{"compound": "CoNiGe4", "space_group": "No. 69", "system": "neutral point defect Ge_{i}, 24-atom cell, chemical potentials of the pure elements", "method": "GGA-PBEsol", "formation energy E_f [eV]": 3.2}
{"compound": "TaTi4WRu6", "space_group": "No. 44", "method": "PET-OMat-S (machine-learned potential)", "v_t (polycrystal) [km/s]": 2.722, "Debye characteristic temperature from elastic data [K]": 369.6}
{"compound": "Rb4IrO4", "space_group": "No. 12", "system": "(010) slab, t_film = 6.5 Å", "method": "HSE03", "largest local spin magnetic moment μ_spin [μ_B]": 1.392}
{"compound": "WN2", "space_group": "No. 181", "system": "(10-11) slab, t_film = 15.8 Å", "method": "GGA-PBEsol", "calculated VBM–CBM gap [eV]": 0.2}
{"compound": "SrV2O5", "space_group": "No. 11", "system": "neutral point defect v_{O} (next to 3 V), 32 atoms/cell", "method": "r²SCAN+D3(BJ)-ATM", "total spin moment per cell [μ_B]": 0.000, "largest local spin magnetic moment μ_spin [μ_B]": 0.786}
{"compound": "anti-NiAs-type NbN", "system": "point defect La_{Nb}, substitution level 1/18", "method": "HSE", "ΔE_sub [eV]": 2.8}
{"compound": "PuOBr", "space_group": "No. 129", "system": "(100) slab, t_film = 4.0 Å", "method": "r²SCAN", "ionization potential [eV]": 4.2}
{"compound": "Rh3Sn", "space_group": "I4/mmm", "system": "(100) surface, 4.0 Å film", "method": "SCAN+rVV10", "N(E) within ~0.2 eV of E_F [states/eV per atom]": 1.478}
{"compound": "Ag2CdSnSSe3", "space_group": "No. 8", "system": "point defect I_{Se} (site 2 of 2), substitution level 1/12", "method": "HSE", "remark": "doubtful: a missing or small moment may come from starting with too little spin, or none", "ΔE_sub [eV]": 0.9}
{"compound": "BaPdCuGa", "space_group": "No. 160", "method": "MACE-MPA-0 (machine-learned potential)", "lowest zone-center optical phonon frequency (negative if imaginary) [cm-1]": 40.28}
{"compound": "In2Al3As4Sb", "space_group": "I-4m2", "system": "Sn substituting for As (site 2 of 2), 1 in 12", "method": "r²SCAN", "ΔE_sub [eV]": 2.1}
{"compound": "CuZnBi", "space_group": "No. 63", "system": "two-dimensional (2D) nanosheet, 1-layer", "method": "r²SCAN+D3(BJ)", "remark": "doubtful: differences from other cells or methods may come from unequal k-meshes, smearings or other settings", "length of lattice vector a [Å]": 3.149, "b [Å]": 3.898}
{"compound": "MgRuIn2", "space_group": "No. 63", "system": "(010) slab, t_film = 10.5 Å", "method": "r²SCAN+rVV10", "N(E) within ~0.2 eV of E_F [states/eV per atom]": 0.356}
{"compound": "Ga7P5As2", "space_group": "No. 44", "method": "HSE", "calculated max. energy gap near E_F [eV]": 2.018, "calculated electronic gap between occupied and empty levels [eV]": 2.018}
{"compound": "V6WSi", "space_group": "Pm-3", "system": "Hf substituting for V, 1 in 24", "method": "r²SCAN", "length of lattice vector a [Å]": 4.789, "avg. dopant–NN distance (14 neighbors) [Å]": 2.835, "ΔV_atom/V_atom [%]": 1.934}
{"compound": "Ca6SO2Cl6", "space_group": "No. 162", "method": "rVV10", "ΔE_f [eV/atom]": -2.6}
{"compound": "CsLiBr2", "space_group": "No. 71", "method": "PBEsol+D3", "VRH shear modulus G [GPa]": 6.21, "isotropic Young's modulus in the Voigt–Reuss–Hill (VRH) scheme [GPa]": 16.50, "Hill-averaged Poisson ratio": 0.329, "aggregate compressional wave velocity V_P [km/s]": 2.538, "v_t (polycrystal) [km/s]": 1.281, "Debye characteristic temperature from elastic data [K]": 133.4}
{"compound": "Y4Ni2Ru2Ga", "space_group": "Cm", "method": "mBEEF", "remark": "doubtful: it includes the strain energy of another functional's geometry", "ΔE_f [eV/atom]": -0.5}
{"compound": "MgZn6Se5Te2", "space_group": "No. 160", "system": "neutral point defect V_{Se} (site 3 of 5), 42-atom cell, chemical potentials of the pure elements", "method": "AM05", "remark": "doubtful: it includes the strain energy of another functional's geometry", "formation energy E_f [eV]": 3.7}
{"compound": "Mo2Co3Si4", "space_group": "No. 44", "system": "(010) slab, t_film = 11.6 Å", "method": "GGA-PBEsol", "electron work function [eV]": 4.7}
{"compound": "Ta2Si", "space_group": "No. 140", "system": "point defect Zn_{Ta}, substitution level 1/16", "method": "HISS", "N(E) within ~0.4 eV of E_F [states/eV per atom]": 0.383}
{"compound": "Zr5Te6", "space_group": "No. 164", "system": "point defect I_{Te} (site 1 of 3), substitution level 1/18", "method": "LDA", "remark": "doubtful: it includes the strain energy of another functional's geometry", "ΔE_sub [eV]": 0.3}
{"compound": "Sr2Ni3", "space_group": "No. 164", "system": "(10-10) slab, t_film = 7.0 Å", "method": "TM", "electron work function [eV]": 3.0}
{"compound": "Sr4RuMnO8", "space_group": "No. 65", "system": "point defect N_{O} (next to 1 Mn), substitution level 1/16", "method": "GGA-PBEsol", "remark": "not the ground state; doubtful", "spin polarization near the Fermi level [%]": -10.52}
{"compound": "Cs2LiFeCl6", "system": "(110)-oriented film, t ≈ 14 Å, outermost Cl atoms replaced with F", "method": "LDA", "largest local spin magnetic moment μ_spin [μ_B]": 3.973}
{"compound": "Sc6BSe5", "space_group": "No. 12", "system": "neutral point defect V_{Se} (site 3 of 3), 36 atoms/cell", "method": "GGA-PBEsol", "N(E) within ~0.4 eV of E_F [states/eV per atom]": 0.442}
{"compound": "Ba3Sr3Ca", "space_group": "No. 176", "method": "HSE", "N(E) within ~0.4 eV of E_F [states/eV per atom]": 1.219}
{"compound": "Sc2TeSe", "space_group": "No. 187", "system": "(11-20) slab, t_film = 9.7 Å", "method": "rev-vdW-DF2", "N(E) within ~0.2 eV of E_F [states/eV per atom]": 0.849}
{"compound": "In4Ga3As6Sb", "space_group": "No. 160", "system": "neutral point defect Sb_{In} (site 4 of 4), 42-atom cell, chemical potentials of the pure elements", "method": "SevenNet-l3i5 (machine-learned potential)", "formation energy E_f [eV]": 1.2}
{"compound": "Ga6Al2AsSb7", "space_group": "No. 156", "system": "neutral point defect V_{Ga} (site 5 of 6), 48 atoms/cell", "method": "r²SCAN", "remark": "doubtful: the moment doesn't fit the electron count, so bands are partly filled on this k-mesh", "total spin moment per cell [μ_B]": 0.863, "largest local spin magnetic moment μ_spin [μ_B]": 0.224}
{"compound": "Sn2TiS4Se2", "space_group": "No. 12", "method": "HSE06+D3(BJ)", "calculated VBM–CBM gap [eV]": 0.7}
{"compound": "Hf2Zr3TiN6", "space_group": "No. 12", "system": "point defect Sc_{Hf}, substitution level 1/6", "method": "PET-OMat-S (machine-learned potential)", "ΔE_sub [eV]": -0.5}